DFT results

Compound & Case & Method & Remark & Co 2p3/2 chemical shift referenced to the substrate's own Co 2p3/2 line [eV] \\
\hline
bare Co(0001) & surface Co atom (bonded to 9 Co, and to Mg of the adsorbate; 0.1 Å below the adsorbate-free surface's top heavy atom; one of 3 alike) beside intact adsorbed MgCp2, coverage 1.19 per nm² & PBEsol ΔSCF on r2SCAN+rVV10 geometries & its lab check passed, but had no case like this; partly dissociated, with a bond stretched by over 18%; at best metastable, as a reacted form is lower; about the mean of a spin-split line & -0.15 \\